DFT results

According to MACE-MPA-0 (machine-learned potential), La2In (No. 194) ((0001) biaxial strain, ε_∥ = +3%, ε_⊥ = 0) has an energy relative to the unstrained structure of 16.06 meV/atom and an average in-plane normal stress (+ tensile, − compressive) of 2.396 GPa.
At the GFN1-xTB (tight binding) level, ordered Ge0.875Sn0.125 (No. 156) ((0001) biaxial strain, ε_∥ = +3%, ε_⊥ = 0) shows an energy relative to the unstrained structure of 19.20 meV/atom and an average in-plane normal stress (+ tensile, − compressive) of 3.764 GPa.